DFT results

[LDA] rock-salt BaO (space group Fm-3m), at 2 GPa: cell volume per atom = 20 Å^3/atom
[HSE06] MnCuZn6 (space group P4/mmm), -1% biaxial strain in the (001) plane: N(E) within ~0.2 eV of E_F = 0.230 states/eV per atom, spin polarization near the Fermi level = -14.55 %, maximum local spin moment = 4.178 Bohr magnetons, average in-plane stress (tensile positive) = -0.613 GPa
[HSE06] YCuSn (space group P63mc): N(E) within ~0.2 eV of E_F = 0.108 states/eV per atom
[MS0] Al5As2Sb3 (space group I-4m2), +2% biaxial strain in the (001) plane: strain energy = 6.575 meV atom⁻¹, average in-plane stress (tensile positive) = 1.924 GPa
[r2SCAN] Hg3Zn2SeTe4 (space group R3m): lowest optical-branch frequency at the BZ center (negative for an imaginary mode) = 17.17 1/cm
[PET-OMAD-S (machine-learned potential)] ScZr2AgCu2Al3 (space group Amm2): bulk modulus B = 108 GPa
[HSE06] ZrVN (space group P3m1) (remark: without LO-TO splitting): highest phonon wavenumber at q = 0 (without LO–TO splitting) = 535 1/cm
[PET-OMat-S+D3(BJ) (machine-learned potential)] ordered Sn0.5Ge0.5O2 (space group Cmmm), -1.5% biaxial strain in the (001) plane: cell volume per atom = 11 Å^3/atom
[GLLB-SC] NaPtPS4 (space group I4/mcm), at 1 GPa: calculated direct gap E_g,dir = 2.724 eV
[HSE03] germanium carbide (space group Imm2): calculated band gap = 0.6 eV
[HSE06] Cd3Y6Al2In (space group Immm): formation energy per atom = -0.5 eV per atom
[rVV10] Hf2Sn3S4Se6 (space group P3m1): bulk modulus B = 36 GPa